Simulation summary

## PO₂⁺ formation from gaseous PO₂I⁺ by neutral loss of I
ωB97M-V//ωB97X-D3(BJ) results
remark: not checked against measurements
E_diss at 0 K: 2.26 eV

## the gas-phase dissociation MoCl2(NH2)⁻ → MoCl2 + NH2⁻
ωB97M-V//ωB97X-D3(BJ) results
remark: not checked against measurements
E_diss at 0 K: 4.52 eV

## formation of CoHF⁺ by gas-phase elimination of atomic F from the rearranged molecular ion CoHF₂⁺
ωB97M-V//ωB97X-D3(BJ) results
remark: not checked against measurements; spin-contaminated
E_diss at 0 K: 6.14 eV

## gas-phase dissociation SiH2(py)⁺ → SiH(py) + H⁺, py: pyridine
ωB97M-V//ωB97X-D3(BJ) results
remark: not checked against measurements
E_diss at 0 K: 10.05 eV

## gas-phase dissociation SH(OMe)⁺ → S(OMe) + H⁺
ωB97M-V//ωB97X-D3(BJ) results
remark: not checked against measurements
E_diss at 0 K: 7.88 eV

## unimolecular decomposition Sc(SH)₂⁻ → SH + Sc(SH)⁻ in vacuum
ωB97M-V//ωB97X-D3(BJ) results
remark: not checked against measurements
E_diss at 0 K: 4.18 eV

## the gas-phase dissociation CdCl2⁺ → CdCl⁺ + Cl
ωB97M-V//ωB97X-D3(BJ) results
remark: not checked against measurements
E_diss at 0 K: 1.15 eV

## gas-phase dissociation ZnMe2(thf)⁺ → ZnMe(thf) + CH3⁺, thf: tetrahydrofuran
ωB97M-V//ωB97X-D3(BJ) results
remark: not checked against measurements
E_diss at 0 K: 5.27 eV